First-principles data

1. AuAg5Ti2 (Cmmm): HSE06 (remark: doubtful: the cell and its end members may not have kept one structure) alloy formation enthalpy from the I4/mmm parent compounds TiAu3 and TiAg3 -56.12 meV per atom